First-principles data

CrCuHfS4 (Imma) by r2SCAN shifted to the HSE06 gap → long-wavelength refractive index 3.11, electronic contribution to the dielectric constant 9.66, n(589 nm) 3.63, long-wavelength birefringence 0.110, optical birefringence at 589 nm 0.456, direct-transition absorption onset at α = 1 × 10⁴ cm⁻¹ 1.17 eV
Bi2GaRb3 (Ibam) by r2SCAN+rVV10 shifted to the HSE06 gap → long-wavelength refractive index 3.18, electronic contribution to the dielectric constant 10.1, n(589 nm) 3.11, long-wavelength birefringence 0.199, optical birefringence at 589 nm 0.974, direct-transition absorption onset at α = 1 × 10⁴ cm⁻¹ 0.64 eV